At the r²SCAN level, Ag5Cl5Hg4P8 (C2/m) shows a calculated band gap of 1.38 eV.
According to r²SCAN, AsCZr3 (Cmcm) has a calculated band gap of 0.00 eV.
According to r²SCAN, chalcopyrite In0.5Ga0.5P has a calculated band gap of 1.60 eV. In experiments on In0.5Ga0.5P (alloy, F-43m), the band gap is 1.9 eV (298 K, direct, random alloy (disordered Ga/In)).
According to r2SCANh, O32ScTi15 (P-4m2) has a calculated band gap of 0.47 eV.
According to r²SCAN, AgBe15Ge16P32 (P-4) has a calculated band gap of 0.00 eV.
According to HSE06, MgO9Zr4 (C2/m) has a calculated band gap of 5.31 eV.
At the HSE06 level, Ag2CrO2 (P-3m1) shows a calculated band gap of 0.00 eV.
At the r²SCAN level, Ag23F8LiS8 (P1) shows a calculated band gap of 0.90 eV.
At the HSE06 level, Ca2Hf3O8 (C2/m) shows a calculated band gap of 5.82 eV.
According to HSE06, βII-lithium zinc silicate has a calculated band gap of 5.84 eV.
At the HSE06 level, NiPdTe (Pnma) shows a calculated band gap of 0.00 eV.
At the an optimally tuned hybrid level, ilmenite magnesium titanate shows a calculated band gap of 5.94 eV. As measured, it has a band gap of 3.7 eV (geikielite).